Simulation summary

formula  case  functional  remark  E$_{TS}$ − E$_{IS}$, with the adsorbed reactant as initial state [eV]
reaction Mo((CH3)3CN)2(N(CH3)2)2* → Mo((CH3)3CN)2(CH3NCH2)(N(CH3)2)* + H* on Mo(110) precovered with 11.4 Si per nm²  in-plane cell area 1.75 nm²  RPBE//rev-vdW-DF2  the surface itself rearranges; the barrier may be too high, as the path starts above the reactants' lowest state; the reactant is unbound in this method, so this means little  1.10
CH$_{2}$OH(a) → HCHO(a) + H(a) on the Ru(10$\bar{1}$5) facet  -  RPBE//rev-vdW-DF2  -  0.68
the reaction MoO(OH)* → MoO* + OH* on Si-terminated hexagonal MoSi2(10-11)  -  rev-vdW-DF2  this method missed its lab check; the barrier may be far too high, as the path may not begin at the reactant's lowest pose  1.08
the reaction COH* → OH* + C* on Rh(211)  -  rev-vdW-DF2  this method missed its lab check  0.92